Calculated properties

Ru(0001), with a quarter layer of O in hcp hollows (2×2), surface Ru atom (bonded to O and 9 Ru, and to C of the adsorbate; 1.1 Å below the adsorbate-free surface's top heavy atom; one of 2 alike) beside intact adsorbed 3-hexyne, coverage 0.99 per nm²
functional: r²SCAN on r²SCAN+rVV10 geometries
atoms-in-molecules (AIM) charge on Ru in the ground state: 0.33 e
QTAIM charge of Ru in the presence of the core hole, including the hole's charge: -0.01 e